F on N's site with added H near the interface of Si3N4 on the polar faces of GaN, 1.2 Å inside GaN from interface 1, Si3N4/GaN on the (0001) Ga face by HSE06 (remark: one site in one model; its depth differs with its charge; this method missed its lab check) -> (+3/+1) charge transition level above the VBM of GaN 2.10 eV
O vacancy with 2 N in place of 2 O beside it near the interface of Al2SiO5 on GaN(0001), Ga-face (0001) GaN/a-Al2SiO5 interface 1, 0.8 Å into the Al2SiO5 by HSE06 (remark: one site in one model; involves a charge at which two N have bonded as N2 or its anion; the defect moves or rebonds away from this site; includes a wider rearrangement of the stack; an unsure charge correction; this method missed its lab check) -> (+4/+3) charge transition level above the VBM of GaN 0.93 eV
Ga vacancy near the interface between Al2O3 and GaN(0001), 3.4 Å inside GaN from interface 1, Al2O3/GaN on the (0001) Ga face by TASK (remark: one site in one model; the defect moves or rebonds away from this site; includes a wider rearrangement of the stack; the same calculation in HSE06 missed its lab check) -> (+3/+2) charge transition level above the VBM of GaN 0.94 eV, (+2/-3) charge transition level above the VBM of GaN 1.29 eV
interstitial H near the interface of SiO2 on GaN(1-100), 2.9 Å into the amorphous SiO2 from interface 2, bonded to 1 O at charge +1, bonded to 2 Ga at charge -1 by r²SCAN (remark: one site in one model; one charge is only metastable; its depth differs with its charge; the same calculation in HSE06 missed its lab check) -> (+1/0) charge transition level above the VBM of GaN 4.30 eV, (+1/-1) charge transition level above the VBM of GaN 3.00 eV
H interstitial near where HfO2 meets the (0001) face of GaN, 1.1 Å into the amorphous HfO2 from interface 1, the Ga face, (0001), of GaN against HfO2, bonded to 1 O at charge +1, bonded to 1 Ga + 1 Hf at charge -1 by HSE06 (remark: one site in one model; one charge is only metastable; the H stays a proton, with its electrons on the stack's own atoms; this method missed its lab check) -> (+1/0) charge transition level above the VBM of GaN 5.36 eV, EC − Et (+1/0, GaN) -2.15 eV, Et − Ev (+1/0), a-HfO2 6.36 eV, conduction band minimum of amorphous HfO2 minus the (+1/0) charge transition level -0.80 eV
Ga-site vacancy with H added, near the interface of pseudomorphic Al0.25Ga0.75N on GaN(0001), 4.2 Å into the Al0.25Ga0.75N from interface 1, the Ga face, (0001), of GaN against Al0.25Ga0.75N by HSE06 (remark: one site in one model; the defect moves or rebonds away from this site; a broken-symmetry spin state; this method missed its lab check) -> (+4/+1) charge transition level above the VBM of GaN 0.54 eV
Ga vacancy near the interface of coherently strained Al0.5Ga0.5N on GaN(0001), in GaN, 3.6 Å from interface 1 (GaN (0001), Ga face, against Al0.5Ga0.5N), 4 N neighbours by r²SCAN (remark: one site in one model; the same calculation in HSE06 missed its lab check) -> (0/-1) charge transition level above the VBM of GaN 0.93 eV, (-1/-2) charge transition level above the VBM of GaN 1.33 eV, (-2/-3) charge transition level above the VBM of GaN 1.74 eV